At the DFT-r2SCAN level, ZnBAlS₄ in I4̄, tetragonal shows a formation energy of -0.91 eV/atom.

At the DFT (LDA) level, ZnGa₂SeS₃ in Cm, monoclinic shows a theoretical smallest direct gap of 1.486 eV.

At the DFT-HSE06 level, K₂HgSe in Fm3̄m, cubic shows a volume of 32.4 Å³/atom.

At the DFT-r2SCAN level, AsTaO4 in Pnc2 shows a density of 6.951 g/cm³, a mean distance to the nearest neighbour of 1.844 Å, a lattice constant a of 5.240 Å, a lattice constant b of 5.152 Å, a lattice constant c of 5.661 Å and a mean distance from the As site to its 6 nearest neighbours of 2.201 Å.

According to DFT-PBEsol, HfSi₃O₈ in C2/m, monoclinic has a volume of 8.9 Å³/atom.

According to optB88-vdW, Hf3STe4Se in P1 (remark: doubtful: it includes the strain energy of another functional's geometry) has an energy of mixing from Hf3SSe5 and Hf3STe5 in the R3 structure of 4.336 meV/atom.

According to DFT-r2SCAN, MgCdO₂ in R3m, rhombohedral (+3.6% biaxial strain in the (0001) plane, other dimensions held) has an energy relative to the unstrained cell of 24.16 meV/atom and a mean in-plane stress, positive in tension of 7.396 GPa.

At the mBEEF level, Sr₃N₂ in P3̄m1, trigonal shows a density of states within about 0.2 eV of the Fermi level of 1.053 states/eV per atom.

At the DFT-PBEsol level, V4Pt in C2/m (remark: without LO-TO splitting) shows a highest zone-center phonon of 288 cm-1.

At the DFT-PBEsol level, BaGa₃Al₄ in P4/mmm, tetragonal shows a lowest optical phonon at the zone centre (negative if imaginary) of 71.23 cm⁻¹, a resistivity from phonons at 300 K (in the basal plane) of 12.42 μΩ cm, a resistivity from phonons at 300 K (along c) of 50.76 μΩ cm, an electron-phonon coupling constant λ of 0.279 and an electrons' mean free path at 300 K of 14.17 nm.

According to DFT (LDA), LaTiBN in P4/nmm, tetragonal has a density of states within about 0.2 eV of the Fermi level of 1.084 states/eV per atom and a largest spin moment on one atom of 0.000 μB.

At the evGW@r²SCAN level, tetragonal scheelite BiVO₄ in I4₁/a, tetragonal (+2% biaxial strain in the (001) plane, other dimensions held) shows a theoretical band gap of 4.17 eV.

At the DFT-PBEsol level, La4S2TeSeH4 in C2/m (+2.4% biaxial strain in the (001) plane, other dimensions held) (remark: without LO-TO splitting) shows a highest zone-center phonon of 1045 cm-1.

At the PBEsol+SOC level, NbCo₃S₄ in P4̄3m, cubic (remark: not the ground state) shows a density of states within about 0.2 eV of the Fermi level of 0.758 states/eV per atom, a largest spin moment on one atom of 1.811 μB and a largest orbital moment on one atom, in size of 0.138 μB.

At the SevenNet-0 (machine-learned potential) level, Ta₃Co₅ in Cmmm, orthorhombic (remark: doubtful: it relaxed to a cell whose proportions differ from the given one's by over 8%) shows a volume of 13.1 Å³/atom.

At the DFT-PBEsol level, B2 RhAl in Pm-3m (+2% biaxial strain in the (111) plane, other dimensions held) (remark: without LO-TO splitting) shows a highest zone-center phonon of 283 cm-1.